DFT results

DFT (r2SCAN) run on CaAl2B2O7 in #155 (remark: doubtful) finished: direction-averaged hole mass mh (harmonic mean) = 4.307 m_0
optB88-vdW run on WMo2S4Te2 in Cm finished: direction-averaged hole mass mh (harmonic mean) = 0.988 m_0
DFT-PBEsol run on CaTlSbBr2F4 in #5 (remark: doubtful) finished: direction-averaged hole mass mh (harmonic mean) = 0.992 m_0
mBEEF run on ordered Sc0.25In0.5Al0.25N in #160 (remark: doubtful) finished: direction-averaged hole mass mh (harmonic mean) = 0.638 m_0
DFT-PBEsol run on KLiMg3O4 in #8 finished: direction-averaged hole mass mh (harmonic mean) = 3.170 m_0, G_VRH = 43.32 GPa, Young's modulus (Voigt–Reuss–Hill average) = 109.2 GPa, Poisson's ratio (Hill) = 0.261, longitudinal wave speed cL in a polycrystal = 6.987 km s⁻¹
MS0 run on Mg3Hg2ZnS6 in P3m1 finished: direction-averaged hole mass mh (harmonic mean) = 0.421 m_0
DFT (r2SCAN) run on SrMg2PAs in #156 finished: direction-averaged hole mass mh (harmonic mean) = 0.339 m_0
DFT (LDA) run on gallium arsenate in #65 finished: direction-averaged hole mass mh (harmonic mean) = 1.275 m_0, G_VRH = 87.97 GPa, Young's modulus (Voigt–Reuss–Hill average) = 232.0 GPa, Poisson's ratio (Hill) = 0.318, longitudinal wave speed cL in a polycrystal = 7.375 km s⁻¹
DFT (LDA) run on Ca4BiTeSBr in #119 (remark: doubtful) finished: direction-averaged hole mass mh (harmonic mean) = 0.430 m_0
mBJ run on LiAgAl2Te4 in #82 finished: direction-averaged hole mass mh (harmonic mean) = 0.598 m_0
DFT-PBEsol run on LGSe in #122 finished: direction-averaged hole mass mh (harmonic mean) = 0.430 m_0, G_VRH = 17.07 GPa, Young's modulus (Voigt–Reuss–Hill average) = 44.63 GPa, single-crystal elastic constant C11 = 54.12 GPa, single-crystal elastic constant C12 = 25.58 GPa, single-crystal elastic constant C13 = 34.09 GPa
DFT-PBEsol run on HfSnGe2O8 in #65 finished: direction-averaged hole mass mh (harmonic mean) = 1.509 m_0, G_VRH = 110.1 GPa, Young's modulus (Voigt–Reuss–Hill average) = 283.0 GPa, Poisson's ratio (Hill) = 0.285, longitudinal wave speed cL in a polycrystal = 7.102 km s⁻¹
r2SCAN+SOC run on CdGaAlSeS2Te in P1 (remark: doubtful) finished: direction-averaged hole mass mh (harmonic mean) = 0.451 m_0
PBEsol+D3(BJ)+U run on RbBe3ZnPAs2 in Pmm2 finished: direction-averaged hole mass mh (harmonic mean) = 0.247 m_0
HLE16 run on Al2CN2O2 in #194 finished: direction-averaged hole mass mh (harmonic mean) = 1.704 m_0
DFT (r2SCAN) run on ordered Ta0.5Nb0.5CoSi in #115 (remark: doubtful) finished: direction-averaged hole mass mh (harmonic mean) = 0.604 m_0
DFT (LDA) run on ordered Cd0.75Zn0.25Se0.75Te0.25 in #6 finished: direction-averaged hole mass mh (harmonic mean) = 0.124 m_0
r2SCAN+D3(BJ) run on CaIn2TiO6 in #146 (remark: doubtful) finished: direction-averaged hole mass mh (harmonic mean) = 3.903 m_0
DFT (LDA) run on ordered Mg0.5Zn0.5GeO3 in #146 finished: direction-averaged hole mass mh (harmonic mean) = 2.039 m_0, G_VRH = 88.41 GPa, Young's modulus (Voigt–Reuss–Hill average) = 231.0 GPa, highest Γ-point phonon frequency of the simulation cell = 710.6 cm^-1, alloy formation enthalpy from the R-3 parent compounds MgGeO3 and ZnGeO3 = -3.680 meV atom⁻¹, Poisson's ratio (Hill) = 0.307
DFT-PBEsol run on MgCu2SiSSe3 in #8 finished: direction-averaged hole mass mh (harmonic mean) = 0.390 m_0, G_VRH = 25.51 GPa, Young's modulus (Voigt–Reuss–Hill average) = 68.40 GPa, Poisson's ratio (Hill) = 0.341, longitudinal wave speed cL in a polycrystal = 4.843 km s⁻¹
DFT (r2SCAN) run on SrCa2Te3 in #164 finished: direction-averaged hole mass mh (harmonic mean) = 0.361 m_0
AM05 run on Sr2Ca2Bi2S in #139 finished: direction-averaged hole mass mh (harmonic mean) = 0.182 m_0, G_VRH = 24.36 GPa, Young's modulus (Voigt–Reuss–Hill average) = 59.72 GPa, single-crystal elastic constant C11 = 87.50 GPa, single-crystal elastic constant C12 = 9.30 GPa
SOGGA11 run on ordered Cs1.5K0.5AuP in #6 finished: direction-averaged hole mass mh (harmonic mean) = 1.559 m_0
rev-vdW-DF2 run on YWN3 in #6 finished: direction-averaged hole mass mh (harmonic mean) = 0.453 m_0